{"formula": "AgGaSTe", "sg": "I212121, no. 24", "case": "Se-on-Te substitution (Se_Te), 1-in-8 replacement", "xc": "LDA", "remark": "doubtful: it includes the strain energy of another functional's geometry", "energy of substitution [eV]": -0.46}
{"formula": "Bi2Sb2S3", "sg": "R-3m", "case": "Pb substituting for Sb, 1 in 8", "xc": "SCAN+rVV10", "energy of substitution [eV]": 0.47}
{"formula": "rutile SnO2", "sg": "P42/mnm", "case": "Ta substituting for Sn, 1 in 8", "xc": "r²SCAN+rVV10", "remark": "doubtful: it includes the strain energy of another functional's geometry", "energy of substitution [eV]": -2.55}
{"formula": "chalcopyrite copper gallium telluride", "case": "Sn-on-Cu substitution (Sn_Cu), 1-in-8 replacement", "xc": "r2SCAN", "energy of substitution [eV]": 2.15}
{"formula": "rutile nickel fluoride", "sg": "P42/mnm, no. 136", "case": "O-on-F substitution (O_F), 1-in-16 replacement", "xc": "PBEsol", "remark": "doubtful: the run may have ended in a false, metastable or unconverged electronic or spin state", "energy of substitution [eV]": 1.60}
{"formula": "AlTi2W", "sg": "Fm-3m, no. 225", "case": "Hf-on-Ti substitution (Hf_Ti), 1-in-16 replacement", "xc": "rev-vdW-DF2", "remark": "doubtful: it includes the strain energy of another functional's geometry", "energy of substitution [eV]": 0.39}
{"formula": "BiCu2O2Se2Y", "sg": "P4mm, no. 99", "case": "P-on-Se substitution (P_Se) (site 1 of 2), 1-in-8 replacement", "xc": "N12", "energy of substitution [eV]": 0.95}
{"formula": "modified-fluorite ruthenium dioxide", "case": "Y-on-Ru substitution (Y_Ru), 1-in-8 replacement", "xc": "r²SCAN+D3(BJ)-ATM", "energy of substitution [eV]": -5.31}